- reduced-density amorphous InGaZnO4 (ρ = 5.24 g cm⁻³), Ga atom (bonded to 4 O at 1.78 to 1.93 Å), defect-free, quenched sample 8: HSE06 on r2SCAN geometries (remark: such values missed their lab check; a learned potential made the glass) ⁷¹Ga C_Q -33.1 MHz
- quartz (SiO2) in P3_221, trigonal, B on the Si site paired with Mg on the Si site, charge -1, C1 symmetry: PBEsol at r2SCAN's lattice mean B–O distance (defect B to 3 O neighbours) 1.366 Å